## extra oxygen atom in an interstitial position near the boundary between HfO2 (amorphous) and WS2 (monolayer), 0.3 Å into the monolayer WS2 from interface 1, bonded to 3 Hf at charge +1, bonded to 3 Hf at charge -2
HISS results
remark: one site in one model; includes a wider rearrangement of the stack; the defect moves or rebonds away from this site; not converged with the cell's size; its depth differs with its charge; the same calculation in HSE06 missed its lab check
Fermi level at the 0/-2 charge-state crossover, relative to the monolayer WS2 VBM: 1.45 eV